Computed values

At the DFT (r2SCAN) level, a (11-20) film of BaAgSi (about 11 Å thick (on the ordered crystal's own axes), with Cu for the outermost Ag) shows a D(E) averaged from about 0.2 eV below to about 0.2 eV above EF of 0.784 states/eV per atom. At the WC level, a ZrAu₂Ga(110) slab (space group #225) (t_film = 11.6 Å) shows a D(E) averaged from about 0.2 eV below to about 0.2 eV above EF of 0.547 states/eV per atom. According to DFT (r2SCAN), a MgYNiCu(110) slab (space group #216) (t_film = 4.6 Å) (remark: doubtful: the k-mesh, or the interpolation on it, may be too coarse) has a D(E) averaged from about 0.2 eV below to about 0.2 eV above EF of 0.689 states/eV per atom. According to SCAN+rVV10, the (110) surface of Ag9Cu (space group P4/m) (13.5 Å film) has a D(E) averaged from about 0.2 eV below to about 0.2 eV above EF of 0.277 states/eV per atom. At the DFT (LDA) level, a VMnRuCo(110) slab (space group #216) (t_film = 4.1 Å) (remark: doubtful) shows a D(E) averaged from about 0.2 eV below to about 0.2 eV above EF of 1.346 states/eV per atom, a spin polarization P close to the Fermi level of -7.35 % and a maximum spin magnetic moment on a single atom of 3.748 Bohr magnetons. At the SCAN+rVV10 level, a slab model of the (010) surface of LaNi₂Zn₅ (film thickness ~7 Å, plane indexed on the ordered lattice, Cd replacing the outermost Zn atoms) (remark: doubtful) shows a D(E) averaged from about 0.2 eV below to about 0.2 eV above EF of 0.572 states/eV per atom. At the WC level, MgZr3 (space group Pmmn) shows a D(E) averaged from about 0.2 eV below to about 0.2 eV above EF of 0.982 states/eV per atom. At the hybrid DFT (HSE06) level, CoPdNi2 (space group P3m1) shows a D(E) averaged from about 0.2 eV below to about 0.2 eV above EF of 0.387 states/eV per atom and a spin polarization P close to the Fermi level of -41.22 %. At the DFT (r2SCAN) level, a Ca₂IrPdZn(100) slab (space group #44) (t_film = 8.3 Å) (remark: doubtful) shows a D(E) averaged from about 0.2 eV below to about 0.2 eV above EF of 0.385 states/eV per atom. At the DFT (LDA) level, a MgYAl(10-10) slab (space group #189) (t_film = 12.6 Å) shows a D(E) averaged from about 0.2 eV below to about 0.2 eV above EF of 0.743 states/eV per atom. At the DFT-PBEsol level, Ag2Cu3 (space group R-3m) shows a D(E) averaged from about 0.2 eV below to about 0.2 eV above EF of 0.291 states/eV per atom. At the DFT-PBEsol level, the (001) surface of SrBiAs (space group Cmcm) (6.5 Å film) (remark: doubtful) shows a D(E) averaged from about 0.2 eV below to about 0.2 eV above EF of 0.697 states/eV per atom.